Computed values

PbOs2O2Cl6 [Immm]
functional: r²SCAN+rVV10
EFG tensor eigenvalue V_zz for Os: -28.2 ×10²¹ V/m²
asymmetry parameter of the electric field gradient at Os: 0.12
magnitude of e²qQ/h at the Os site: 587 MHz
highest Os NQR frequency: 294 MHz

yttrium bismuth iridium oxide YBiIrO₆ [P3̄1c]
functional: r2SCAN
EFG tensor eigenvalue V_zz for Ir: 3.96 ×10²¹ V/m²
asymmetry parameter of the electric field gradient at Ir: 0.00
magnitude of e²qQ/h at the Ir site: 78.2 MHz
highest Ir NQR frequency: 39.1 MHz

scandium platinum silicide Sc₂Pt₂Si [C2/c]
functional: r2SCAN
EFG tensor eigenvalue V_zz for Pt: 33.0 ×10²¹ V/m²
asymmetry parameter of the electric field gradient at Pt: 0.39

La₃CuAu₂ intermetallic [Cmmm]
functional: r2SCAN
EFG tensor eigenvalue V_zz for Au: 2.46 ×10²¹ V/m²
asymmetry parameter of the electric field gradient at Au: 0.33

lithium ytterbium osmium oxide LiYb₂OsO₆ [P2₁/c]
functional: r2SCAN
EFG tensor eigenvalue V_zz for Os: 4.63 ×10²¹ V/m²
asymmetry parameter of the electric field gradient at Os: 0.71

Ho5Os4Ge10 [P4/mbm]
functional: r2SCAN
EFG tensor eigenvalue V_zz for Os: -9.47 ×10²¹ V/m²
asymmetry parameter of the electric field gradient at Os: 0.76
magnitude of e²qQ/h at the Os site: 197 MHz
highest Os NQR frequency: 108 MHz

Y₈SeS₃ [R3̄m]
functional: r²SCAN+rVV10
EFG tensor eigenvalue V_zz for Se: 2.14 ×10²¹ V/m²
EFG tensor eigenvalue V_zz for S: 0.75 ×10²¹ V/m²
asymmetry parameter of the electric field gradient at S: 0.72
magnitude of e²qQ/h at the S site: 1.25 MHz
highest S NQR frequency: 0.676 MHz

ytterbium iridium germanide Yb₃Ir₄Ge₁₃ [Pm3̄n]
functional: r2SCAN
EFG tensor eigenvalue V_zz for Ir: 6.56 ×10²¹ V/m²
asymmetry parameter of the electric field gradient at Ir: 0.00
magnitude of e²qQ/h at the Ir site: 129 MHz
highest Ir NQR frequency: 64.7 MHz

Sr₄Pt intermetallic [Cmce]
functional: r²SCAN+rVV10
EFG tensor eigenvalue V_zz for Pt: 4.25 ×10²¹ V/m²
asymmetry parameter of the electric field gradient at Pt: 0.39

CaRhIr intermetallic [Imma]
functional: r2SCAN
EFG tensor eigenvalue V_zz for Rh: -3.66 ×10²¹ V/m²
asymmetry parameter of the electric field gradient at Rh: 0.44

Ag₃Au₂Zn₈ intermetallic [R3̄m]
functional: r2SCAN
EFG tensor eigenvalue V_zz for Au: -9.29 ×10²¹ V/m²
asymmetry parameter of the electric field gradient at Au: 0.00
magnitude of e²qQ/h at the Au site: 123 MHz
highest Au NQR frequency: 61.4 MHz

Os₄BaSb₁₂ skutterudite
functional: r2SCAN
EFG tensor eigenvalue V_zz for Os: 11.5 ×10²¹ V/m²
asymmetry parameter of the electric field gradient at Os: 0.00
magnitude of e²qQ/h at the Os site: 238 MHz
highest Os NQR frequency: 119 MHz

strontium gold aluminum silicide Sr₂AuAl₄Si₃ [P4̄m2]
functional: r2SCAN
EFG tensor eigenvalue V_zz for Au: -23.8 ×10²¹ V/m²
asymmetry parameter of the electric field gradient at Au: 0.00

silver lead mercury bromide Ag₂PbHgBr₆ [R3]
functional: r²SCAN+rVV10
EFG tensor eigenvalue V_zz for Hg: 2.88 ×10²¹ V/m²
asymmetry parameter of the electric field gradient at Hg: 0.00
magnitude of e²qQ/h at the Hg site: 26.9 MHz
highest Hg NQR frequency: 13.5 MHz

ZrPd₆Au intermetallic [P4/mmm]
functional: r2SCAN
EFG tensor eigenvalue V_zz for Au: 1.62 ×10²¹ V/m²
asymmetry parameter of the electric field gradient at Au: 0.00

C₁₄H₁₄Br₄Hg₂S₂ [C2/c]
functional: r²SCAN+rVV10
EFG tensor eigenvalue V_zz for Hg: -38.0 ×10²¹ V/m²
asymmetry parameter of the electric field gradient at Hg: 0.56
magnitude of e²qQ/h at the Hg site: 355 MHz
highest Hg NQR frequency: 187 MHz

ZrBeHg intermetallic [Cmcm]
functional: r2SCAN
EFG tensor eigenvalue V_zz for Hg: -24.2 ×10²¹ V/m²
asymmetry parameter of the electric field gradient at Hg: 0.14
magnitude of e²qQ/h at the Hg site: 226 MHz
highest Hg NQR frequency: 114 MHz

gold niobium sulfide AuNbS₂ [P6̄m2]
functional: r2SCAN
EFG tensor eigenvalue V_zz for Au: -41.1 ×10²¹ V/m²
asymmetry parameter of the electric field gradient at Au: 0.00
magnitude of e²qQ/h at the Au site: 544 MHz
highest Au NQR frequency: 272 MHz

manganese iridium germanide MnIrGe₂ [C2/m]
functional: r2SCAN
EFG tensor eigenvalue V_zz for Ir: 9.48 ×10²¹ V/m²
asymmetry parameter of the electric field gradient at Ir: 0.99
magnitude of e²qQ/h at the Ir site: 187 MHz
highest Ir NQR frequency: 108 MHz

Al₂Ir₂CoMnHf₂ [P4̄m2]
functional: r2SCAN
EFG tensor eigenvalue V_zz for Hf: -4.82 ×10²¹ V/m²
magnitude of e²qQ/h at the Hf site: 393 MHz
highest Hf NQR frequency: 77.1 MHz

rubidium cobalt hydride RbCoH₃ [P6₃/mmc]
functional: r2SCAN
EFG tensor eigenvalue V_zz for Co: 0.74 ×10²¹ V/m²

Mg₄PtAu intermetallic [R3̄m]
functional: r2SCAN
EFG tensor eigenvalue V_zz for Pt: -2.35 ×10²¹ V/m²
asymmetry parameter of the electric field gradient at Pt: 0.00
EFG tensor eigenvalue V_zz for Au: 0.95 ×10²¹ V/m²
asymmetry parameter of the electric field gradient at Au: 0.00
magnitude of e²qQ/h at the Au site: 12.5 MHz
highest Au NQR frequency: 6.27 MHz

Ba₂IrCuGa₆ intermetallic [R3̄m]
functional: r2SCAN
EFG tensor eigenvalue V_zz for Ir: 8.62 ×10²¹ V/m²
asymmetry parameter of the electric field gradient at Ir: 0.01

Pd2IrTe6 [P-31m]
functional: r²SCAN+rVV10
EFG tensor eigenvalue V_zz for Ir: 7.43 ×10²¹ V/m²
asymmetry parameter of the electric field gradient at Ir: 0.00

yttrium iridium palladium germanide Y₂IrPd₃Ge₄ [P4mm]
functional: r2SCAN
EFG tensor eigenvalue V_zz for Ir: 1.97 ×10²¹ V/m²
asymmetry parameter of the electric field gradient at Ir: 0.00
magnitude of e²qQ/h at the Ir site: 38.9 MHz
highest Ir NQR frequency: 19.4 MHz

HfIr₂Pd intermetallic [P4/mmm]
functional: r2SCAN
EFG tensor eigenvalue V_zz for Hf: -6.81 ×10²¹ V/m²
magnitude of e²qQ/h at the Hf site: 555 MHz
highest Hf NQR frequency: 119 MHz
EFG tensor eigenvalue V_zz for Ir: 8.19 ×10²¹ V/m²
asymmetry parameter of the electric field gradient at Ir: 0.39

La₂ZnAl₂ intermetallic [C2/m]
functional: r2SCAN
EFG tensor eigenvalue V_zz for Zn: 2.41 ×10²¹ V/m²
asymmetry parameter of the electric field gradient at Zn: 0.73
magnitude of e²qQ/h at the Zn site: 7.11 MHz
highest Zn NQR frequency: 1.97 MHz

Ti₂Ir intermetallic [I4/mmm]
functional: r2SCAN
EFG tensor eigenvalue V_zz for Ir: -11.0 ×10²¹ V/m²
asymmetry parameter of the electric field gradient at Ir: 0.00

Co₃Ni₄Ir₂ intermetallic [C2/m]
functional: r2SCAN
EFG tensor eigenvalue V_zz for Ir: 2.16 ×10²¹ V/m²
asymmetry parameter of the electric field gradient at Ir: 0.95
magnitude of e²qQ/h at the Ir site: 42.6 MHz
highest Ir NQR frequency: 24.3 MHz

La₂ScZrPt₂ intermetallic [Ibam]
functional: r2SCAN
EFG tensor eigenvalue V_zz for La: 2.07 ×10²¹ V/m²
asymmetry parameter of the electric field gradient at La: 0.11
magnitude of e²qQ/h at the La site: 10.3 MHz
highest La NQR frequency: 2.20 MHz

Ag₁₃Au₂ intermetallic [P1̄]
functional: r2SCAN
EFG tensor eigenvalue V_zz for Au: -2.10 ×10²¹ V/m²
asymmetry parameter of the electric field gradient at Au: 0.45
magnitude of e²qQ/h at the Au site: 27.7 MHz
highest Au NQR frequency: 14.3 MHz

Sr4Tl3Pb [I4/mmm]
functional: r2SCAN
EFG tensor eigenvalue V_zz for Sr: 0.56 ×10²¹ V/m²
asymmetry parameter of the electric field gradient at Sr: 0.48
magnitude of e²qQ/h at the Sr site: 4.17 MHz
highest Sr NQR frequency: 0.681 MHz